Simulation summary

Compound; Theory; Remark; Result
glassy S79As21; r2SCAN+rVV10; a learned potential made the glass; "isochoric specific heat capacity from harmonic phonons at 500 K 0.580 J/g·K; isochoric specific heat capacity from harmonic phonons at 600 K 0.588 J/g·K"
amorphous Ge8Sb8Te84; r2SCAN+rVV10; a learned potential made the glass; "isochoric specific heat capacity from harmonic phonons at 100 K 0.171 J/g·K; isochoric specific heat capacity from harmonic phonons at 150 K 0.187 J/g·K; isochoric specific heat capacity from harmonic phonons at 200 K 0.194 J/g·K; isochoric specific heat capacity from harmonic phonons at 250 K 0.197 J/g·K; isochoric specific heat capacity from harmonic phonons at 300 K 0.199 J/g·K; isochoric specific heat capacity from harmonic phonons at 400 K 0.201 J/g·K"
glassy In2O3-SnO2-WO3-MgO (molar ratio 52.7:29:10.7:7.6); r2SCAN+rVV10; a learned potential made the glass; "isochoric specific heat capacity from harmonic phonons at 500 K 0.422 J/g·K; isochoric specific heat capacity from harmonic phonons at 600 K 0.435 J/g·K"
glassy B27N25Si48 (2.576 g/cc); r2SCAN+rVV10; a learned potential made the glass; "isochoric specific heat capacity from harmonic phonons at 100 K 0.239 J/g·K; isochoric specific heat capacity from harmonic phonons at 150 K 0.413 J/g·K; isochoric specific heat capacity from harmonic phonons at 200 K 0.562 J/g·K; isochoric specific heat capacity from harmonic phonons at 250 K 0.684 J/g·K; isochoric specific heat capacity from harmonic phonons at 300 K 0.782 J/g·K; isochoric specific heat capacity from harmonic phonons at 400 K 0.923 J/g·K"
melt-quenched amorphous Fe76B14Co10; r2SCAN; "a learned potential made the glass; some cells are partly ordered"; "isochoric specific heat capacity from harmonic phonons at 500 K 0.476 J/g·K; isochoric specific heat capacity from harmonic phonons at 600 K 0.483 J/g·K"
melt-quenched amorphous Co61Ni29Ta10; r2SCAN; "a learned potential made the glass; some cells are partly ordered"; "isochoric specific heat capacity from harmonic phonons at 100 K 0.200 J/g·K; isochoric specific heat capacity from harmonic phonons at 150 K 0.265 J/g·K; isochoric specific heat capacity from harmonic phonons at 200 K 0.297 J/g·K; isochoric specific heat capacity from harmonic phonons at 250 K 0.314 J/g·K; isochoric specific heat capacity from harmonic phonons at 300 K 0.325 J/g·K; isochoric specific heat capacity from harmonic phonons at 400 K 0.335 J/g·K"
amorphous Fe57Si17B14Ni12; r2SCAN; a learned potential made the glass; "isochoric specific heat capacity from harmonic phonons at 100 K 0.238 J/g·K; isochoric specific heat capacity from harmonic phonons at 150 K 0.344 J/g·K; isochoric specific heat capacity from harmonic phonons at 200 K 0.408 J/g·K; isochoric specific heat capacity from harmonic phonons at 250 K 0.449 J/g·K; isochoric specific heat capacity from harmonic phonons at 300 K 0.475 J/g·K; isochoric specific heat capacity from harmonic phonons at 400 K 0.505 J/g·K"
glassy B62N29C9 (3.236 g/cc); r2SCAN+rVV10; "a learned potential made the glass; the glass is under strong stress"; "isochoric specific heat capacity from harmonic phonons at 100 K 0.0744 J/g·K; isochoric specific heat capacity from harmonic phonons at 150 K 0.217 J/g·K; isochoric specific heat capacity from harmonic phonons at 200 K 0.404 J/g·K; isochoric specific heat capacity from harmonic phonons at 250 K 0.605 J/g·K; isochoric specific heat capacity from harmonic phonons at 300 K 0.798 J/g·K; isochoric specific heat capacity from harmonic phonons at 400 K 1.13 J/g·K"